Crystal & Case & Theory & Remark & Result \\
\hline
Hf$_{0.75}$Zr$_{0.25}$O$_2$:Gd (Pca2₁, 12.5% cation-site substitution, 3.12% of O sites vacant for charge balance) & mechanically free, single Hf$_{21}$Zr$_7$Gd$_4$O$_{62}$ SQS, monodomain, long axis as 1, polarization as 3, sign of P taken from the fluorite reference & DFT (LDA) & not checked against measurements & d$_{33}$ -2.0 pm/V; d$_{31}$ 2.4 pm/V; d$_{32}$ -2.9 pm/V; d$_{15}$ 4.0 pm/V; d$_{24}$ 11.2 pm/V; d33,f (clamped film, along c) -2.26 pm/V \\
Sc,H-codoped polar orthorhombic Hf$_{0.5}$Zr$_{0.5}$O$_2$ (Pca2₁) with Sc on 3.12% of cation sites and H on 1.56% of anion sites & mechanically free, single Zr$_{16}$Hf$_{15}$ScO$_{63}$H SQS, monodomain, long axis as 1, polarization as 3, sign of P taken from the fluorite reference & DFT (LDA) & not checked against measurements & d$_{33}$ -2.8 pm/V; d$_{31}$ -1.0 pm/V; d$_{32}$ -2.4 pm/V; d$_{15}$ -1.7 pm/V; d$_{24}$ 7.9 pm/V; d33,f (clamped film, along c) -3.99 pm/V \\
La–Si co-doped polar o-phase HfO$_2$ (Pca2_1) with La on 12.5% and Si on 6.25% of cation sites, compensated by vacancies on 3.12% of O sites & mechanically free, single Hf$_{26}$La$_4$Si$_2$O$_{62}$ SQS, monodomain, long axis as 1, polarization as 3, sign of P taken from the fluorite reference & DFT (LDA) & not checked against measurements & d$_{33}$ -2.3 pm/V; d$_{31}$ 4.9 pm/V; d$_{32}$ -1.8 pm/V; d$_{15}$ 14.8 pm/V; d$_{24}$ 57.4 pm/V; d33,f (clamped film, along c) -1.65 pm/V \\
polar Pca2₁ ZrO$_2$ with cation-site fractions of 3.12% Sr and 6.25% Nb & mechanically free, single Zr$_{29}$Nb$_2$SrO$_{64}$ SQS, monodomain, long axis as 1, polarization as 3, sign of P taken from the fluorite reference & DFT (LDA) & not checked against measurements & d$_{33}$ -3.6 pm/V; d$_{31}$ -1.2 pm/V; d$_{32}$ -2.8 pm/V; d$_{15}$ -1.8 pm/V; d$_{24}$ 10.1 pm/V; d33,f (clamped film, along c) -5.08 pm/V \\
polar orthorhombic (Pca21) ZrO2 with Al on 12.5% of the cation sites and compensating vacancies on 3.12% of the O sites, with the dopants filling adjacent cation planes in turn, normal to the polar phase's c axis & stress-free, Zr28Al4O62 cell, single domain, axis 1 the long one and 3 along the polarization as counted from fluorite & DFT-r2SCAN & not checked against measurements; the polar phase is strongly distorted; uncertain, as one strain is very soft & d$_{33}$ -1.3 pm/V; d$_{31}$ -6.6 pm/V; d$_{32}$ -2.8 pm/V; d$_{15}$ -7.2 pm/V; d$_{24}$ 16.9 pm/V \\
polar orthorhombic Hf$_{0.25}$Zr$_{0.75}$O$_2$ (space group 29) with a cation-site Ti fraction of 3.12% & mechanically free, single Zr$_{24}$Hf$_7$TiO$_{64}$ SQS, monodomain, long axis as 1, polarization as 3, sign of P taken from the fluorite reference & DFT (LDA) & not checked against measurements & d$_{33}$ -3.2 pm/V; d$_{31}$ -1.5 pm/V; d$_{32}$ -2.7 pm/V; d$_{15}$ -2.6 pm/V; d$_{24}$ 9.0 pm/V; d33,f (clamped film, along c) -4.65 pm/V \\
polar orthorhombic (Pca21) HfO2 with V on 12.5% of the cation sites and N on 6.25% of the anion sites & stress-free, one quasi-random Hf28V4O60N4 cell, single domain, axis 1 the long one and 3 along the polarization as counted from fluorite & DFT-PBEsol & not checked against measurements & d$_{33}$ -3.4 pm/V; d$_{31}$ -9.5 pm/V; d$_{32}$ 0.1 pm/V; d$_{15}$ -10.4 pm/V; d$_{24}$ 7.5 pm/V; d33,f (clamped film, along c) -5.35 pm/V \\
chromium-doped wurtzite GaN (25% of cation sites) & zero stress, single Ga$_{36}$Cr$_{12}$N$_{48}$ SQS, monodomain state & DFT-HSE06 & the same calculation in r2SCAN+rVV10 missed its lab check; uncertain, as one strain is very soft; an electronic state is unsure & d$_{33}$ 5.7 pm/V; d$_{31}$ -2.3 pm/V; d$_{15}$ -0.1 pm/V \\
polar Pca2₁ ZrO$_2$ with cation-site fractions of 6.25% Y and 6.25% V & mechanically free, single Zr$_{28}$Y$_2$V$_2$O$_{64}$ SQS, monodomain, long axis as 1, polarization as 3, sign of P taken from the fluorite reference & DFT-r2SCAN & not checked against measurements; the polar phase is strongly distorted; uncertain, as one strain is very soft; functionals disagree widely & d$_{33}$ -1.7 pm/V \\
polar Pca2₁ Hf$_{0.5}$Zr$_{0.5}$O$_2$ with cation-site fractions of 6.25% Y and 3.12% W & mechanically free, single Zr$_{15}$Hf$_{14}$Y$_2$WO$_{64}$ SQS, monodomain, long axis as 1, polarization as 3, sign of P taken from the fluorite reference & DFT-HSE06 & not checked against measurements & d$_{33}$ -1.7 pm/V; d$_{31}$ -5.7 pm/V; d$_{32}$ -2.0 pm/V; d$_{15}$ -4.4 pm/V; d$_{24}$ 6.2 pm/V; d33,f (clamped film, along c) -3.69 pm/V \\
wurtzite GaN with Be on 16.7% of the cation sites and Ge on 16.7% of the cation sites & stress-free, one quasi-random Ga32Be8Ge8N48 cell, single domain & DFT-PBEsol & the same calculation in r2SCAN+rVV10 missed its lab check & d$_{33}$ 2.1 pm/V; d$_{31}$ -1.1 pm/V; d$_{15}$ -2.3 pm/V; d33,f (clamped film, along c) 1.59 pm/V \\
hexagonal wurtzite ZnO having Na on 8.33% of its cation sites and compensating vacancies on 4.17% of its O sites & zero stress, single Zn$_{44}$Na$_4$O$_{46}$ SQS, monodomain state & DFT-HSE06 & the same calculation in r2SCAN+rVV10 missed its lab check & d$_{33}$ 10.5 pm/V; d$_{31}$ -5.1 pm/V; d$_{15}$ -11.0 pm/V; d33,f (clamped film, along c) 5.80 pm/V \\
neodymium-doped wurtzite GaN (33.3% of cation sites) & zero stress, single Ga$_{32}$Nd$_{16}$N$_{48}$ SQS, monodomain state & r2SCAN+rVV10 & this method missed its lab check & d$_{33}$ 12.2 pm/V; d$_{31}$ -6.9 pm/V; d$_{15}$ -11.2 pm/V; d33,f (clamped film, along c) 5.48 pm/V \\
polar Pca2₁ HfO$_2$ with cation-site fractions of 6.25% Sc and 6.25% P & mechanically free, single Hf$_{28}$Sc$_2$P$_2$O$_{64}$ SQS, monodomain, long axis as 1, polarization as 3, sign of P taken from the fluorite reference & DFT (LDA) & not checked against measurements; uncertain, as one strain is very soft & d$_{33}$ -2.6 pm/V; d$_{31}$ -1.2 pm/V; d$_{32}$ -4.2 pm/V; d$_{15}$ -2.6 pm/V; d$_{24}$ 19.3 pm/V \\
polar Pca2₁ HfO$_2$ with cation-site fractions of 6.25% Y and 6.25% V & mechanically free, single Hf$_{28}$Y$_2$V$_2$O$_{64}$ SQS, monodomain, long axis as 1, polarization as 3, sign of P taken from the fluorite reference & DFT-PBEsol & not checked against measurements; functionals disagree widely & d$_{33}$ -1.4 pm/V; d33,f (clamped film, along c) -3.46 pm/V \\